Computed values

optB88-vdW//rev-vdW-DF2 run on AlH(N(CH₃)₃)(a) → AlH(a) + N(CH₃)₃(a) on mixed Al/Sc-terminated Al₃Sc (111) (remark: this method puts whole depositions too far uphill) finished: reaction energy (each species adsorbed separately) = -0.02 eV
transition-state theory on ωB97M-V//r2SCAN+rVV10 run on amorphous HfO₂ surface with an OH density of 6.7 nm⁻², reaction O-[C3H9Si]* + HfCpCl3 → O-Hf(C5H5)Cl2* + [C3H9Si]Cl (HfCpCl3 = trichloro(cyclopentadienyl)hafnium) at a full inhibitor layer of (dimethylamino)trimethylsilane (bound by SiMe3(NMe2) + H* → SiC3H9* + C2H7N; 2.5 per nm²), 1.19 nm² cell, gas at 10 Pa (remark: not checked against measurements; from a constrained structure, not a true saddle; one patch of a glass that a learned potential made; the products lie above the transition state; with estimated vibrations) finished: Arrhenius activation energy of the reaction from the adsorbed state (250 °C) = 0.44 eV, log10 of the rate constant of the reaction from the adsorbed state in s⁻¹ (250 °C) = 7.7, log10 of the reaction probability per collision (250 °C) = -3.8
r2SCAN+rVV10 run on amorphous Si₃N₄ with 4.3×10¹⁴ cm⁻² NH₂ and 4.3×10¹⁴ cm⁻² NH, reaction N-H* + HfCp2Cl2 → N-Hf(C5H5)2Cl* + HCl (HfCp2Cl2 = dichlorobis(cyclopentadienyl)hafnium) at a full inhibitor layer of acetic acid (bound by AcOH + NH2* → C2H3O2* + NH3; 4.3 per nm²), 1.16 nm² cell (remark: not checked against measurements; a spectator ligand has slipped on or left its metal; its edge-sharing tetrahedra may be unusually reactive; one patch of a glass that a learned potential made; the slab has a lower form) finished: reaction energy (from the separated reactants to the adsorbed products) = 2.53 eV
HSE06 run on an adatom of Zr on free-standing monolayer 1T-ZrS2 (remark: not checked against measurements) finished: formation energy when neutral (from hcp Zr) = 0.40 eV, formation energy when neutral (Zr-rich) = 0.40 eV, formation energy when neutral (S-rich) = 5.69 eV